Relaxed structures from a DFT study of a Ga vacancy near the interface of pseudomorphic Al0.5Ga0.5N on GaN(0001)

They can include metastable forms and reference structures, such as a clean host or a free molecule. Learned potentials proposed many of the starting structures, and made any amorphous part.

A periodic cell (Al40Ga119N160, charge -2, net moment 1 μB), relaxed in HSE06:
319
Lattice="12.7344 0 0 0 11.0283 0 0 0 25.6158" pbc="T T T"
N 3.17 1.837 0.69
N 9.561 1.845 0.705
N 12.733 1.842 0.743
N 1.587 4.592 0.693
N 4.774 4.596 0.735
N 7.97 4.609 0.695
N 11.147 4.601 0.74
N 3.178 7.346 0.745
N 6.364 7.349 0.692
N 9.561 7.36 0.743
N 12.732 7.353 0.692
N 1.59 10.111 0.735
N 4.765 10.088 0.691
N 7.962 10.099 0.745
N 11.14 10.114 0.694
N 6.387 1.829 0.912
Ga 1.606 0.926 1.345
Ga 4.808 0.931 1.269
Ga 7.939 0.935 1.338
Ga 11.137 0.921 1.346
Ga 6.376 3.639 1.297
Ga 3.191 3.664 1.325
Ga 9.536 3.681 1.342
Ga 1.587 6.425 1.337
Ga 4.78 6.422 1.34
Ga 7.953 6.429 1.333
Ga 3.19 9.192 1.345
Ga 6.351 9.189 1.335
Ga 12.731 9.192 1.333
Ga 0.006 3.68 1.352
Ga 11.148 6.438 1.353
Ga 9.554 9.197 1.356
N 1.588 0.919 3.313
N 4.75 0.902 3.308
N 7.991 0.902 3.338
N 11.146 0.918 3.312
N 0.001 3.677 3.316
N 3.179 3.675 3.304
N 6.371 3.704 3.321
N 9.552 3.676 3.313
N 1.586 6.429 3.307
N 4.774 6.438 3.312
N 7.961 6.439 3.307
N 11.146 6.433 3.316
N 3.178 9.186 3.314
N 6.365 9.187 3.309
N 9.558 9.188 3.318
N 12.731 9.188 3.304
Ga 6.364 1.836 3.847
Ga 0.002 1.837 3.931
Ga 3.19 1.833 3.924
Ga 9.552 1.836 3.939
Ga 1.597 4.591 3.931
Ga 4.78 4.593 3.921
Ga 7.953 4.597 3.929
Ga 11.141 4.593 3.932
Ga 0.002 7.353 3.933
Ga 3.183 7.35 3.925
Ga 6.366 7.352 3.929
Ga 9.55 7.351 3.931
Ga 1.592 10.11 3.926
Ga 4.772 10.115 3.925
Ga 7.959 10.107 3.933
Ga 11.144 10.11 3.935
N 0 1.838 5.9
N 3.179 1.839 5.899
N 6.367 1.836 5.869
N 9.556 1.84 5.908
N 1.59 4.595 5.9
N 4.77 4.596 5.898
N 7.964 4.597 5.903
N 11.144 4.596 5.901
N 6.367 7.349 5.899
N 0 7.353 5.9
N 3.181 7.351 5.897
N 9.552 7.351 5.9
N 1.59 10.108 5.897
N 4.774 10.103 5.9
N 7.959 10.102 5.905
N 11.143 10.109 5.902
Ga 1.593 0.919 6.52
Ga 4.782 0.922 6.5
Ga 7.95 0.922 6.503
Ga 11.143 0.919 6.524
Ga 0 3.675 6.522
Ga 3.184 3.675 6.518
Ga 6.366 3.667 6.5
Ga 9.551 3.677 6.523
Ga 1.592 6.432 6.52
Ga 4.774 6.43 6.518
Ga 7.958 6.432 6.521
Ga 11.142 6.433 6.523
Ga 0.001 9.191 6.522
Ga 3.184 9.189 6.518
Ga 6.365 9.188 6.52
Ga 9.55 9.189 6.524
N 1.59 0.917 8.488
N 4.775 0.918 8.476
N 7.957 0.918 8.48
N 11.143 0.918 8.488
N -0.001 3.675 8.489
N 3.182 3.676 8.485
N 6.366 3.674 8.478
N 9.551 3.676 8.488
N 1.59 6.432 8.485
N 4.774 6.433 8.487
N 7.958 6.434 8.486
N 11.142 6.432 8.489
N -0.001 9.189 8.486
N 3.181 9.189 8.487
N 6.366 9.188 8.486
N 9.551 9.189 8.49
Ga 3.186 1.837 9.106
Ga 6.365 1.837 9.105
Ga 9.549 1.837 9.107
Ga 12.733 1.836 9.115
Ga 1.593 4.595 9.111
Ga 4.775 4.592 9.108
Ga 7.957 4.594 9.107
Ga 11.14 4.593 9.116
Ga 0.001 7.352 9.113
Ga 3.182 7.351 9.113
Ga 6.367 7.352 9.111
Ga 9.548 7.351 9.115
Ga 1.59 10.108 9.114
Ga 4.775 10.111 9.105
Ga 7.956 10.11 9.109
Ga 11.143 10.109 9.114
N 3.185 1.838 11.068
N 6.363 1.836 11.072
N 9.552 1.838 11.07
N 12.731 1.836 11.078
N 1.592 4.596 11.072
N 4.772 4.593 11.073
N 7.96 4.595 11.069
N 11.139 4.593 11.079
N 3.179 7.35 11.076
N 9.547 7.35 11.078
N 0.001 7.353 11.072
N 6.368 7.352 11.071
N 1.588 10.107 11.077
N 4.776 10.11 11.068
N 7.955 10.107 11.075
N 11.144 10.109 11.073
Ga 1.593 0.919 11.701
Ga 4.772 0.917 11.709
Ga 7.959 0.919 11.699
Ga 11.138 0.917 11.713
Ga 0.001 3.676 11.702
Ga 3.181 3.673 11.71
Ga 6.367 3.675 11.698
Ga 9.546 3.674 11.711
Ga 1.588 6.431 11.713
Ga 4.776 6.433 11.699
Ga 7.955 6.43 11.711
Ga 11.143 6.434 11.703
Ga 3.185 9.191 11.7
Ga 6.363 9.189 11.71
Ga 9.55 9.191 11.702
Ga 12.731 9.188 11.714
N 1.621 0.936 13.654
N 4.743 0.901 13.675
N 7.988 0.936 13.652
N 11.111 0.901 13.679
N 0.029 3.693 13.655
N 3.151 3.658 13.676
N 6.396 3.693 13.651
N 9.519 3.658 13.678
N 1.559 6.416 13.679
N 7.928 6.415 13.677
N 4.804 6.45 13.652
N 11.172 6.451 13.656
N 3.212 9.207 13.653
N 6.335 9.172 13.676
N 9.58 9.208 13.655
N 12.702 9.172 13.68
Ga 0.001 1.839 14.278
Al 3.181 1.836 14.262
Ga 6.368 1.839 14.275
Al 9.547 1.836 14.263
Al 1.589 4.594 14.263
Ga 4.776 4.596 14.275
Al 7.955 4.594 14.262
Ga 11.144 4.596 14.278
Ga 3.185 7.353 14.277
Al 6.364 7.351 14.261
Ga 9.552 7.353 14.278
Al 12.732 7.351 14.266
Ga 1.593 10.11 14.278
Al 4.772 10.108 14.262
Ga 7.959 10.111 14.278
Al 11.14 10.108 14.265
N 3.149 1.818 16.151
N 9.516 1.818 16.154
N 0.027 1.855 16.23
N 6.394 1.854 16.225
N 1.556 4.577 16.153
N 4.802 4.612 16.225
N 7.925 4.576 16.152
N 11.171 4.613 16.23
N 6.333 7.332 16.15
N 12.7 7.334 16.158
N 3.21 7.368 16.229
N 9.579 7.369 16.23
N 1.618 10.125 16.23
N 4.74 10.089 16.152
N 7.986 10.125 16.23
N 11.109 10.09 16.156
Al 1.596 0.922 16.804
Ga 4.764 0.913 16.809
Al 7.96 0.923 16.804
Ga 11.132 0.913 16.809
Al 0.004 3.68 16.804
Ga 3.172 3.67 16.807
Al 6.37 3.678 16.801
Ga 9.54 3.671 16.804
Ga 1.582 6.427 16.812
Al 4.779 6.436 16.802
Ga 7.946 6.428 16.808
Al 11.146 6.437 16.806
Al 3.187 9.193 16.804
Ga 6.354 9.182 16.808
Al 9.555 9.193 16.804
Ga 12.724 9.185 16.813
N 1.622 0.937 18.688
N 7.989 0.939 18.69
N 0.032 3.696 18.691
N 3.147 3.658 18.75
N 6.399 3.695 18.682
N 4.808 6.454 18.686
N 11.175 6.454 18.694
N 3.213 9.209 18.688
N 9.585 9.209 18.691
N 4.74 0.899 18.752
N 11.11 0.9 18.759
N 9.521 3.659 18.75
N 1.558 6.415 18.761
N 7.925 6.416 18.755
N 6.333 9.167 18.754
N 12.701 9.173 18.765
Ga 0.01 1.843 19.346
Al 3.177 1.835 19.343
Al 9.543 1.838 19.331
Al 1.586 4.59 19.343
Ga 4.781 4.598 19.344
Al 7.95 4.59 19.335
Ga 11.149 4.6 19.345
Al 6.357 7.345 19.346
Al 12.728 7.35 19.344
Ga 3.195 7.357 19.349
Ga 9.554 7.356 19.348
Ga 1.603 10.116 19.35
Al 4.767 10.106 19.345
Ga 7.962 10.111 19.336
Al 11.134 10.107 19.344
Ga 6.364 1.847 19.355
N 3.139 1.825 21.21
N 9.516 1.825 21.211
N 1.551 4.577 21.226
N 7.938 4.576 21.204
N 6.331 7.322 21.229
N 12.698 7.337 21.23
N 4.741 10.075 21.212
N 11.103 10.095 21.231
N 0.025 1.859 21.296
N 6.391 1.857 21.294
N 4.792 4.611 21.275
N 11.173 4.617 21.297
N 3.212 7.366 21.295
N 9.58 7.374 21.298
N 1.622 10.13 21.3
N 7.983 10.122 21.282
Al 7.944 0.932 21.829
Al 1.607 0.931 21.886
Ga 4.763 0.913 21.95
Ga 11.125 0.923 21.877
Al 0.005 3.682 21.877
Ga 3.179 3.663 21.879
Al 6.374 3.683 21.924
Ga 9.53 3.675 21.875
Ga 1.584 6.426 21.878
Al 4.78 6.42 21.891
Ga 7.942 6.412 21.891
Al 11.146 6.442 21.875
Al 3.197 9.195 21.888
Ga 6.344 9.181 21.875
Al 9.547 9.199 21.878
Ga 12.724 9.191 21.88
N 8.215 0.815 23.69
N 6.427 3.891 23.706
N 4.559 0.782 23.785
N 1.58 0.949 23.772
N 11.106 0.912 23.832
N 0.029 3.703 23.769
N 3.14 3.654 23.826
N 9.528 3.675 23.829
N 1.542 6.403 23.831
N 4.786 6.465 23.774
N 7.954 6.454 23.839
N 11.181 6.463 23.767
N 3.186 9.165 23.773
N 6.322 9.158 23.827
N 9.588 9.22 23.769
N 12.691 9.176 23.833
Ga 0.001 1.849 24.402
Al 3.203 1.813 24.391
Al 9.572 1.882 24.438
Ga 4.826 4.55 24.382
Al 1.596 4.584 24.404
Al 7.927 4.598 24.4
Ga 11.148 4.611 24.398
Ga 3.181 7.339 24.401
Al 6.352 7.335 24.399
Ga 9.561 7.369 24.401
Al 12.732 7.355 24.405
Ga 1.607 10.124 24.388
Al 4.745 10.123 24.394
Ga 7.929 10.079 24.422
Al 11.133 10.12 24.407

A periodic cell (Al40Ga119N160, charge -3), relaxed in HSE06:
319
Lattice="12.7344 0 0 0 11.0283 0 0 0 25.6158" pbc="T T T"
N 3.163 1.84 0.695
N 9.563 1.841 0.698
N 1.586 4.594 0.698
N 4.766 4.604 0.74
N 7.969 4.606 0.697
N 11.147 4.597 0.743
N 3.175 7.349 0.749
N 6.364 7.347 0.696
N 9.562 7.354 0.749
N 12.732 7.352 0.696
N 1.591 10.113 0.739
N 4.765 10.088 0.694
N 7.963 10.096 0.739
N 11.142 10.112 0.696
N 0.001 1.844 0.751
N 6.368 1.839 1.008
Ga 1.602 0.927 1.345
Ga 4.794 0.927 1.271
Ga 7.94 0.933 1.299
Ga 11.131 0.923 1.331
Ga 0.004 3.679 1.349
Ga 3.189 3.666 1.325
Ga 6.372 3.653 1.299
Ga 9.535 3.668 1.327
Ga 1.586 6.426 1.335
Ga 4.779 6.428 1.339
Ga 7.954 6.427 1.327
Ga 11.146 6.434 1.349
Ga 3.191 9.194 1.343
Ga 6.361 9.194 1.321
Ga 9.548 9.198 1.341
Ga 12.729 9.193 1.328
N 1.585 0.919 3.319
N 4.735 0.896 3.319
N 7.996 0.899 3.332
N 11.147 0.918 3.311
N 0.001 3.678 3.32
N 3.178 3.675 3.31
N 6.368 3.719 3.332
N 9.55 3.676 3.311
N 1.585 6.429 3.311
N 4.771 6.441 3.316
N 7.961 6.44 3.309
N 11.147 6.432 3.319
N 3.175 9.185 3.317
N 6.363 9.187 3.307
N 9.559 9.186 3.316
N 12.731 9.188 3.306
Ga 6.363 1.836 3.796
Ga 3.185 1.833 3.926
Ga 9.549 1.834 3.927
Ga 12.732 1.836 3.926
Ga 1.595 4.592 3.929
Ga 4.777 4.597 3.921
Ga 7.955 4.599 3.926
Ga 11.138 4.591 3.926
Ga 0 7.353 3.93
Ga 3.18 7.351 3.923
Ga 6.367 7.355 3.922
Ga 9.55 7.353 3.923
Ga 1.59 10.11 3.923
Ga 4.771 10.112 3.923
Ga 7.96 10.11 3.92
Ga 11.141 10.112 3.926
N 3.176 1.841 5.905
N 6.365 1.837 5.855
N 9.556 1.841 5.906
N 12.733 1.838 5.901
N 1.588 4.596 5.902
N 4.767 4.598 5.902
N 7.964 4.598 5.905
N 11.143 4.596 5.901
N 6.366 7.349 5.899
N -0.001 7.353 5.901
N 3.179 7.351 5.899
N 9.552 7.352 5.899
N 1.589 10.109 5.899
N 4.773 10.101 5.903
N 7.958 10.101 5.902
N 11.143 10.109 5.901
Ga 1.591 0.919 6.517
Ga 4.785 0.924 6.489
Ga 7.946 0.924 6.488
Ga 11.14 0.92 6.518
Ga 3.183 3.676 6.517
Ga 6.365 3.663 6.488
Ga 9.55 3.676 6.517
Ga 12.732 3.675 6.518
Ga 1.591 6.433 6.518
Ga 4.774 6.431 6.515
Ga 7.958 6.432 6.516
Ga 11.14 6.433 6.518
Ga -0.001 9.191 6.518
Ga 3.183 9.19 6.516
Ga 6.366 9.188 6.514
Ga 9.548 9.19 6.517
N 1.588 0.917 8.488
N 4.774 0.919 8.472
N 7.956 0.919 8.474
N 11.142 0.918 8.486
N 3.18 3.676 8.486
N 6.365 3.674 8.473
N 9.551 3.676 8.486
N 12.732 3.675 8.489
N 1.59 6.433 8.486
N 4.773 6.434 8.487
N 7.958 6.434 8.485
N 11.141 6.432 8.488
N 3.18 9.189 8.487
N 6.365 9.189 8.484
N 9.55 9.189 8.488
N 12.733 9.189 8.485
Ga 3.186 1.836 9.101
Ga 6.364 1.837 9.098
Ga 9.546 1.836 9.101
Ga 12.731 1.836 9.112
Ga 1.592 4.595 9.11
Ga 4.776 4.592 9.103
Ga 7.955 4.593 9.101
Ga 11.139 4.594 9.112
Ga -0.001 7.352 9.11
Ga 3.181 7.351 9.111
Ga 6.366 7.353 9.107
Ga 9.547 7.351 9.111
Ga 1.589 10.108 9.112
Ga 4.775 10.113 9.1
Ga 7.955 10.111 9.103
Ga 11.142 10.109 9.109
N 3.184 1.838 11.065
N 6.363 1.836 11.067
N 9.551 1.838 11.065
N 12.73 1.836 11.076
N 1.592 4.596 11.07
N 4.771 4.593 11.07
N 7.959 4.595 11.065
N 11.139 4.594 11.076
N 3.179 7.35 11.075
N 0 7.353 11.07
N 6.367 7.353 11.069
N 9.547 7.35 11.075
N 1.587 10.107 11.076
N 4.775 10.11 11.065
N 7.955 10.107 11.07
N 11.143 10.109 11.07
Ga 1.593 0.92 11.699
Ga 4.772 0.917 11.707
Ga 7.958 0.92 11.695
Ga 11.137 0.917 11.71
Ga 0 3.676 11.701
Ga 3.18 3.673 11.708
Ga 6.367 3.675 11.695
Ga 9.545 3.674 11.708
Ga 1.588 6.431 11.713
Ga 4.775 6.432 11.698
Ga 7.954 6.43 11.709
Ga 11.142 6.434 11.702
Ga 3.184 9.191 11.699
Ga 6.363 9.189 11.707
Ga 9.55 9.191 11.699
Ga 12.73 9.188 11.713
N 7.988 0.936 13.647
N 6.396 3.693 13.647
N 4.804 6.45 13.649
N 1.621 0.936 13.651
N 4.743 0.901 13.671
N 11.111 0.901 13.675
N 0.029 3.693 13.652
N 3.151 3.658 13.673
N 9.519 3.658 13.673
N 1.559 6.416 13.677
N 7.927 6.415 13.673
N 11.172 6.451 13.653
N 3.212 9.208 13.651
N 6.335 9.172 13.672
N 9.58 9.208 13.651
N 12.703 9.172 13.677
Ga 0.001 1.839 14.279
Al 3.181 1.836 14.262
Ga 6.368 1.839 14.275
Al 9.547 1.836 14.262
Al 1.589 4.594 14.264
Ga 4.777 4.596 14.276
Al 7.955 4.594 14.261
Ga 11.144 4.596 14.279
Ga 3.185 7.353 14.279
Al 6.364 7.351 14.261
Ga 9.551 7.353 14.279
Al 12.732 7.351 14.268
Ga 1.593 10.11 14.28
Al 4.772 10.108 14.262
Ga 7.959 10.111 14.277
Al 11.139 10.108 14.265
N 3.149 1.818 16.149
N 9.517 1.818 16.148
N 7.925 4.576 16.148
N 6.333 7.332 16.147
N 4.741 10.089 16.149
N 0.028 1.855 16.227
N 6.394 1.854 16.22
N 1.557 4.577 16.152
N 4.803 4.611 16.223
N 11.172 4.613 16.227
N 12.7 7.334 16.157
N 3.211 7.369 16.227
N 9.579 7.369 16.227
N 1.619 10.125 16.229
N 7.987 10.125 16.224
N 11.109 10.089 16.152
Al 1.597 0.923 16.808
Ga 4.766 0.913 16.814
Al 7.961 0.922 16.806
Ga 11.131 0.913 16.814
Al 0.004 3.679 16.808
Ga 3.173 3.669 16.811
Al 6.371 3.677 16.805
Ga 9.539 3.67 16.808
Ga 1.582 6.427 16.817
Al 4.781 6.436 16.806
Ga 7.947 6.427 16.812
Al 11.146 6.437 16.81
Al 3.189 9.194 16.808
Ga 6.355 9.182 16.812
Al 9.555 9.194 16.808
Ga 12.723 9.186 16.819
N 1.624 0.938 18.689
N 7.991 0.938 18.681
N 0.033 3.696 18.69
N 3.147 3.657 18.749
N 6.4 3.695 18.681
N 9.521 3.659 18.746
N 4.809 6.454 18.685
N 11.176 6.454 18.693
N 3.215 9.209 18.689
N 9.586 9.209 18.688
N 4.742 0.899 18.751
N 11.111 0.899 18.755
N 1.558 6.415 18.762
N 7.926 6.416 18.754
N 6.332 9.167 18.75
N 12.701 9.174 18.765
Al 9.539 1.835 19.342
Al 1.586 4.589 19.348
Al 7.951 4.588 19.342
Ga 0.008 1.841 19.356
Al 3.181 1.834 19.351
Ga 6.374 1.842 19.374
Ga 4.784 4.596 19.351
Ga 11.148 4.598 19.353
Al 6.359 7.346 19.353
Al 12.727 7.349 19.351
Ga 3.197 7.358 19.356
Ga 9.555 7.359 19.358
Ga 1.604 10.117 19.357
Al 4.771 10.107 19.352
Ga 7.962 10.116 19.352
Al 11.131 10.108 19.353
N 3.142 1.826 21.214
N 9.522 1.829 21.206
N 1.552 4.578 21.228
N 7.938 4.575 21.206
N 6.332 7.319 21.231
N 12.699 7.337 21.233
N 4.744 10.076 21.215
N 11.104 10.095 21.234
N 0.029 1.858 21.298
N 6.399 1.856 21.294
N 4.791 4.611 21.276
N 11.176 4.617 21.298
N 3.213 7.368 21.298
N 9.582 7.371 21.299
N 1.623 10.13 21.304
N 7.982 10.113 21.278
Al 1.61 0.933 21.893
Al 7.96 0.926 21.934
Ga 11.112 0.925 21.899
Al 0.006 3.68 21.882
Ga 3.181 3.662 21.884
Al 6.376 3.674 21.934
Ga 9.529 3.665 21.884
Ga 1.585 6.427 21.883
Al 4.785 6.42 21.898
Ga 7.944 6.407 21.899
Al 11.145 6.439 21.883
Al 3.203 9.2 21.894
Ga 6.354 9.184 21.887
Al 9.543 9.203 21.898
Ga 12.721 9.194 21.888
Ga 4.784 0.92 21.964
N 8.184 0.836 23.708
N 6.412 3.916 23.708
N 4.546 0.782 23.792
N 11.144 0.913 23.844
N 1.587 0.952 23.776
N 0.034 3.703 23.772
N 3.138 3.658 23.831
N 9.528 3.664 23.831
N 1.545 6.404 23.835
N 7.958 6.446 23.844
N 11.189 6.448 23.773
N 4.784 6.476 23.779
N 3.189 9.169 23.778
N 6.329 9.158 23.832
N 9.609 9.185 23.777
N 12.701 9.172 23.839
Ga 0.003 1.846 24.404
Al 3.201 1.814 24.392
Al 9.517 1.818 24.396
Al 1.594 4.585 24.405
Ga 4.821 4.563 24.383
Al 7.927 4.584 24.396
Ga 11.141 4.593 24.395
Ga 3.182 7.346 24.401
Al 6.362 7.344 24.398
Ga 9.566 7.364 24.4
Al 12.731 7.352 24.405
Ga 1.61 10.128 24.387
Al 4.761 10.127 24.391
Al 11.129 10.12 24.4
Ga 7.951 10.161 24.381
